DFT results

Formula  Space group  Case  measured  Method  Result
monoclinic Cr3Ni2O14Sr5  C2/m, no. 12  -  -  PBE+U  lattice constant a 9.638 Å; lattice constant b 5.661 Å; lattice constant c 11.74 Å; β of the conventional cell 91.80 °
eta2-AlCu  -  under biaxial strain of +1.6% in the (100) plane  unstrained AlCu (η, C2/m): density = 5.31 g/cm³  PBE  lattice constant a 12.10 Å; lattice constant b 4.164 Å; lattice constant c 7.033 Å; density 5.216 g/cm³; mean distance to the nearest neighbour 2.484 Å; shortest distance from Al to its first shell of neighbours 2.396 Å